Simulation summary

DFT-HSE06 predicts that In3Al4P3As4 [R3m] has a calculated bandgap of 1.65 eV.